DFT results

crystal, symmetry, system, method, remark, result
AlCo2Ga, No. 123, "(110)-plane biaxial strain: +2%, cell clamped out of plane", GGA-PBE, -, softest optical mode frequency at q = 0 (negative if unstable) 160.0 cm⁻¹
BaBi2Pd2, No. 123, -, GGA-PBEsol, without LO-TO splitting, highest phonon wavenumber at q = 0 (without LO–TO splitting) 168 cm⁻¹